According to r2SCAN, V3N2 (R-3c) (anion: N) has a hydrolysis energy (forming NH3) of -0.98 eV per H₂O.